According to GGA-PBEsol, tetragonal Pb4CdS5 [I4] (remark: doubtful) has a static permittivity of 86.9.